DFT results

Formula; Symmetry; Case; Method; Result
Ag5 Cu1 Sn2; Pmm2; -0.75% uniaxial deformation along [100]; GGA-PBEsol; "d_max from Ag to its first coordination shell 3.020 Å; average transverse strain 0.261 %"
AgCuHgI4; P222; -1% biaxial strain in the (001) plane; GGA-PBE; "d_max from Ag to its first coordination shell 2.858 Å; strain perpendicular to the (001) plane 1.197 %"
Ag7 Li1 O4; C2/m; (100) biaxial strain, ε = -1.5%; GGA-PBEsol; "d_max from Ag to its first coordination shell 2.046 Å; strain perpendicular to the (100) plane 2.839 %"
Li5CdAg6Sn4; Fmm2; -1% uniaxial strain along [001]; GGA-PBE; "d_max from Ag to its first coordination shell 3.096 Å; average transverse strain 0.332 %"
Ag2 Nb3 S6 Te1; Amm2; (001) biaxial strain, ε = -3%; r2SCAN meta-GGA; "d_max from Ag to its first coordination shell 2.470 Å; strain perpendicular to the (001) plane 1.978 %"
TaW3Ag; Cm; at 7.5 GPa; r2SCAN meta-GGA; "d_max from Ag to its first coordination shell 3.201 Å; volumetric strain -2.845 %"
Ag2 Al2 S3 Se1; C2; (001) biaxial strain, ε = -1.5%; GGA-PBEsol; "d_max from Ag to its first coordination shell 2.625 Å; strain perpendicular to the (001) plane 1.792 %"
AgAlTe2; Amm2; at 0.5 GPa; PBE+D3(BJ); "d_max from Ag to its first coordination shell 2.936 Å; volumetric strain -1.450 %"
Ag1 Mn3 Ni2 P3; Amm2; (001) biaxial strain, ε = -1.6%; GGA-PBEsol; "d_max from Ag to its first coordination shell 2.885 Å; strain perpendicular to the (001) plane 2.305 %"
Ag1 Au1 Hg2; Pmm2; (001) biaxial strain, ε = -2.25%; GGA-PBEsol; "d_max from Ag to its first coordination shell 3.117 Å; strain perpendicular to the (001) plane 3.849 %"
AgAl; Pm; -1.5% biaxial strain in the (001) plane; r2SCAN meta-GGA; "d_max from Ag to its first coordination shell 2.952 Å; strain perpendicular to the (001) plane 1.533 %"
Na5AgF6; P2/m; +0.8% uniaxial strain along [100]; GGA-PBE; "d_max from Ag to its first coordination shell 2.511 Å; average transverse strain -0.232 %"